## L21 AlHfNi2
r2SCAN meta-GGA results
cell volume per atom: 13.8 Å3/atom

## lepidocrocite (FeHO2) (Cmc2_1), element: O, u: Fe 1.5
r2SCAN+U with 1.5 eV on Fe results
surface oxygen vacancy formation energy: 3.86 eV